{"formula": "wurtzite GaN", "sg": "P6₃mc", "case": "Ga(N) center, charge -1, spin 1/2, about Cs symmetry, nucleus: Ga with 4 N at 1.92 to 1.96 Å, 4.99 Å from the atom with the most spin, mean of 2 alike", "xc": "r²SCAN on HSE06 geometries", "remark": "the isotropic part lacks core polarization; in a test radical the isotropic part was over 25% off the all-electron value", "isotropic hyperfine parameter a(⁶⁹Ga) [MHz]": 39.7, "⁶⁹Ga anisotropic hyperfine parameter b (A∥ = a + 2b) [MHz]": 3.02}